In-Ga-O in the amorphous phase (In:Ga at. ratio 2:1), In atom (bonded to 6 O; 3.91 Å from the defect) at interstitial H (charge +1; as a hydroxyl; nearest metals Ga at 2.3 Å, In at 2.4 Å, Ga at 2.6 Å, In at 3.0 Å and In at 3.4 Å); r²SCAN (remark: such values missed their lab check, which had only other elements; a learned potential made the glass; the sign means little, as η is near 1); C_Q(¹¹⁵In): -146 MHz; asymmetry parameter η of the electric field gradient tensor: 0.99
In-Zn-O in the amorphous phase (In:Zn at. ratio 5:1), In atom (bonded to 6 O and 1 H; to 6 O without the defect; 1.91 Å from the defect) at an O vacancy with one H 2.3 Å away (charge -1; as H on metal; the missing O was bonded to 1 In and 2 Zn; the metals nearest to the vacant site are Zn at 1.5 Å, Zn at 1.6 Å, In at 1.8 Å, In at 3.0 Å and In at 3.7 Å); r²SCAN (remark: such values missed their lab check, which had only other elements; a learned potential made the glass; it may ionize in a larger cell; metals trap two of the electrons, and in HSE06 such forms are almost never as stable as charge +1; the sign means little, as η is near 1); C_Q(¹¹⁵In): 218 MHz; asymmetry parameter η of the electric field gradient tensor: 0.90
In-Ga-O in the amorphous phase (In:Ga at. ratio 3:1), In atom (bonded to 4 O at 2.05 to 2.15 Å), defect-free, melt-quenched sample 8; LAK on r2SCAN geometries (remark: such values missed their lab check, which had only other elements; a learned potential made the glass); C_Q(¹¹⁵In): 215 MHz
a-In–Ga–Zn–O with cation ratio In:Ga:Zn = 2:1:2, In atom (with a share of the trapped electrons; neighbours O at 2.17, 2.21, 2.28, 2.29 and 2.33 Å; nearest metal In at 2.84 Å; 3.04 Å from the defect) at interstitial H (charge -1; as a hydroxyl; nearest metals Zn at 2.5 Å, In at 2.7 Å, In at 2.8 Å, In at 3.0 Å and Zn at 3.1 Å); r²SCAN (remark: such values missed their lab check, which had only other elements; a learned potential made the glass; metals trap two of the electrons, and in HSE06 such forms are almost never as stable as charge +1; includes a lasting rearrangement of the glass); C_Q(¹¹⁵In): -101 MHz; asymmetry parameter η of the electric field gradient tensor: 0.47
amorphous In2O3, In atom (bonded to 4 O at 2.08 to 2.13 Å), defect-free, quenched sample 7; LAK on r2SCAN geometries (remark: such values missed their lab check, which had only other elements; a learned potential made the glass); C_Q(¹¹⁵In): 296 MHz
amorphous In-Zn oxide (In:Zn = 2:1), In atom (bonded to 6 O; 2.68 Å from the defect) at interstitial H (charge +1; as a hydroxyl; nearest metals Zn at 2.3 Å, In at 2.6 Å, In at 2.7 Å, In at 2.7 Å and In at 2.8 Å); r²SCAN (remark: such values missed their lab check, which had only other elements; a learned potential made the glass; the structure isn't a minimum in HSE06); C_Q(¹¹⁵In): -157 MHz; asymmetry parameter η of the electric field gradient tensor: 0.58
amorphous In-Ga-Zn oxide (In:Ga:Zn = 5:1:6), In atom (bonded to 6 O; 3.86 Å from the defect) at an O vacancy holding one H (charge -1; as H on metal; the missing O was bonded to 4 Zn; nearest metals Zn at 1.8 Å, Zn at 1.9 Å, Zn at 2.1 Å, Zn at 2.1 Å and Ga at 3.5 Å); HSE06 on r2SCAN geometries (remark: such values missed their lab check, which had only other elements; a learned potential made the glass; it may ionize in a larger cell; metals trap two of the electrons, and in HSE06 such forms are almost never as stable as charge +1); C_Q(¹¹⁵In): 172 MHz
amorphous In-Ga-Zn oxide (In:Ga:Zn = 3:2:1), In atom (bonded to 5 O; 3.95 Å from the defect) at an O vacancy holding one H (charge +1; as H on metal; the missing O was bonded to 3 In and 1 Ga; nearest metals In at 2.1 Å, In at 2.3 Å, In at 2.3 Å, Ga at 2.4 Å and Ga at 3.7 Å); r²SCAN (remark: such values missed their lab check, which had only other elements; a learned potential made the glass); C_Q(¹¹⁵In): 90 MHz; asymmetry parameter η of the electric field gradient tensor: 0.64
a-In–Ga–Zn–O with cation ratio In:Ga:Zn = 10:1:1, In atom (bonded to 5 O; 3.59 Å from the defect) at an O vacancy (charge +2; the missing O was bonded to 2 In and 1 Zn; nearest metals Zn at 2.2 Å, In at 2.3 Å, In at 2.9 Å, Ga at 3.0 Å and In at 3.6 Å); HSE06 on r2SCAN geometries (remark: such values missed their lab check, which had only other elements; a learned potential made the glass); C_Q(¹¹⁵In): -164 MHz
a-In–Ga–Zn–O with cation ratio In:Ga:Zn = 3:1:1, In atom (bonded to 5 O; 2.68 Å from the defect) at interstitial H (charge -1; as a hydroxyl; nearest metals In at 2.7 Å, In at 2.7 Å, In at 2.7 Å, In at 2.8 Å and Ga at 3.1 Å); HSE06 on r2SCAN geometries (remark: such values missed their lab check, which had only other elements; a learned potential made the glass; metals trap two of the electrons, and in HSE06 such forms are almost never as stable as charge +1; includes a lasting rearrangement of the glass); C_Q(¹¹⁵In): 277 MHz
a-In–Ga–Zn–O with cation ratio In:Ga:Zn = 4:1:1, In atom (bonded to 5 O; 3.59 Å from the defect) at an O vacancy with one H 2.9 Å away (charge -1; as H on metal; the missing O was bonded to 3 In and 1 Zn; the metals nearest to the vacant site are In at 1.9 Å, In at 2.1 Å, Zn at 2.2 Å, In at 2.2 Å and In at 3.6 Å); r²SCAN (remark: such values missed their lab check, which had only other elements; a learned potential made the glass; it may ionize in a larger cell; metals trap two of the electrons, and in HSE06 such forms are almost never as stable as charge +1); C_Q(¹¹⁵In): 90 MHz; asymmetry parameter η of the electric field gradient tensor: 0.52